Ca4Ta2O9 (P21/c), Li on Ca's site, site 4e at 0.38 0.02 0.07 by HSE (remark: further charges may be stable) => transition level above valence band (+1/-1) 1.00 eV, transition level below conduction band (+1/-1) 4.58 eV
wurtzite GaN (P63mc), In on Ga's site next to In on Ga's site by HSE => binding energy (positive if they attract) (Fermi level at the valence band's top) -0.06 eV, binding energy (positive if they attract) (Fermi level at mid-gap) -0.06 eV, binding energy (positive if they attract) (Fermi level at the conduction band's bottom) -0.06 eV, binding energy (positive if they attract) (between neutral defects) -0.06 eV
WFe2 Laves phase, (10-11) surface plane, a half-occupied layer of Fe termination above 2 Fe by r²SCAN => moment within spheres of topmost atoms (Fe) 3.01 μB
CdIn2S4 (Fd-3m), (310) surface, ending in half a plane of InS2 over S by r²SCAN => outer atoms move out from slab middle (S) 0.07 Å, outer atoms move out from slab middle (In) -0.50 Å